crystal; theory; remark; thermodynamic threshold (T = 0 K) [eV]
ion-pair production in the gas phase (e + TeH(SiH₃) → Te(SiH₃)⁺ + H⁻ + e); CCSD(T)//ωB97X-D3(BJ); not checked against measurements; 10.49